With DFT-r2SCAN, we obtain for TiAlGe (#63) a formation energy of -0.4 eV per atom. Calculations on the (031) surface plane of ZrTiMo (#74) with DFT-r2SCAN yield a surface energy per unit area of 2.4 J/m².